Calculations on mobile electrons in Ca$_{4}$MgSe$_{5}$ (space group R-3m, no. 166) with HSE06 + SOC yield a thermoelectric power at 900 K and a carrier density of 1e+18 cm⁻³ of -630 μV/K, a thermoelectric power at 900 K and a carrier density of 1e+19 cm⁻³ of -432 μV/K, a thermoelectric power at 900 K and a carrier density of 1e+20 cm⁻³ of -238 μV/K and a thermoelectric power at 900 K and a carrier density of 1e+21 cm⁻³ of -76 μV/K. With r²SCAN + SOC, we obtain for mobile electrons in BaMgS$_{2}$ (space group Pmmn, no. 59) a thermoelectric power at 900 K and a carrier density of 1e+18 cm⁻³ of -553 μV/K, a thermoelectric power at 900 K and a carrier density of 1e+19 cm⁻³ of -356 μV/K and a thermoelectric power at 900 K and a carrier density of 1e+20 cm⁻³ of -171 μV/K. With HSE06 + SOC, we obtain for hole carriers in BiGa$_{2}$S$_{4}$ (space group P4/nnc, no. 126) a thermoelectric power at 900 K and a carrier density of 1e+18 cm⁻³ of 766 μV/K, a thermoelectric power at 900 K and a carrier density of 1e+19 cm⁻³ of 568 μV/K, a thermoelectric power at 900 K and a carrier density of 1e+20 cm⁻³ of 370 μV/K and a thermoelectric power at 900 K and a carrier density of 1e+21 cm⁻³ of 174 μV/K. With HSE06 + SOC, we obtain for hole carriers in Ca$_{3}$Ti$_{2}$O$_{7}$ (space group I4/mmm, no. 139) a thermoelectric power at 900 K and a carrier density of 1e+18 cm⁻³ of 781 μV/K, a thermoelectric power at 900 K and a carrier density of 1e+19 cm⁻³ of 583 μV/K, a thermoelectric power at 900 K and a carrier density of 1e+20 cm⁻³ of 387 μV/K and a thermoelectric power at 900 K and a carrier density of 1e+21 cm⁻³ of 207 μV/K.